Simulation summary

Formula & Case & Theory & Remark & ¹⁷O QCC (C_Q) [MHz] & EFG asymmetry parameter η \\
\hline
amorphous InGaZnO4 & O atom (bonded to 1 In, 1 Ga and 2 Zn; 2.53 Å from the defect) at interstitial H (charge -1; as H on metal; nearest metals In at 1.8 Å, In at 2.0 Å, Ga at 2.7 Å, Zn at 2.7 Å and Zn at 3.0 Å) & r²SCAN & such values missed their lab check; a learned potential made the glass; usually not the lowest form at this charge; includes a lasting rearrangement of the glass & -2.34 & 0.83 \\